Pr₂N (R3̄m) / r2SCAN / shear modulus: 19 GPa / Young's modulus: 50 GPa
Nb₂TaO₆ (P4₂/mnm), (102) face / r2SCAN / surface energy: 1.19 J/m2
Al8As7N (F-43m) / r2SCAN+rVV10 / volume: 20.8 Å³/atom
Ga₅As₃Te₃ (Pc) / HSE06 / computed least direct gap: 0.59 eV / computed band gap with spin-orbit coupling: 0.49 eV